Simulation summary

hafnium carbide (Fm-3m), Ti diffusing by the vacancy mechanism, on Hf's site, paired with a vacancy of Hf, rich limits set by the pure elements or spontaneous vacancies, ignoring other compounds by optB86b-vdW on r2SCAN geometries (remark: the same calculation in r2SCAN missed its lab check; a lower path may be missing; diffusion in real samples may be far faster) -> activation energy of diffusion with equilibrium vacancies (Hf-rich) 13.40 eV, activation energy of diffusion with equilibrium vacancies (C-rich) 11.99 eV
Hf (P63/mmc), Sn migration by the vacancy mechanism, on Hf's site, paired with a vacancy of Hf by r2SCAN meta-GGA (remark: this method missed its lab check on differences between solutes) -> activation energy of diffusion with equilibrium vacancies 3.39 eV, activation energy of diffusion at a fixed vacancy concentration 0.87 eV